First-principles data

Q: What does vdW-DF-cx give for monoclinic CaMgNi<sub>3</sub>O<sub>8</sub> (Cm, #8) (remark: doubtful: it includes the strain energy of another functional's geometry)?
A: The ΔH<sub>mix</sub> relative to Ca<sub>2</sub>Ni<sub>3</sub>O<sub>8</sub> (C2/m) and Mg<sub>2</sub>Ni<sub>3</sub>O<sub>8</sub> (C2/m) is 13.77 meV/atom.